Calculated properties

PBEsol predicts that a Ge_Al center (site 3 of 4) in ordered Ga₀.₂Al₀.₈P₀.₄As₀.₆ in Cm (1/12 substitution) has a substitution energy of 1.8 eV.

PET-OMat-S (machine-learned potential) gives Br substituting for Se (site 2 of 3) in In2SeS in P3m1 (1 in 9) (remark: doubtful: it includes the strain energy of another functional's geometry) a substitution energy of 0.2 eV.